Calculated properties

LiCaLaH6 in P3 was studied in r2SCAN, where its mass that the first step gives off as H2 equals 0.39 %.

β-V2H in C2/m was studied in r2SCAN, where its mass that the first step gives off as H2 equals 0.98 %.

Li2B12H12 in Fm-3 was studied in r2SCAN, where its mass that the first step gives off as H2 equals 7.77 %.

Within r2SCAN, LiBH3 in C2/m is found to have a mass that the first step gives off as H2 of 5.66 %.